DFT results

Within r2SCAN+rVV10, aniline adsorbed on amorphous SiO2 with 4.1 Si-CH3 per nm² (0.69 intact molecules per nm²) (remark: one small patch, and a learned potential made the glass) is found to have a shortest non-bonded adsorbate H to surface O distance of 2.38 Å.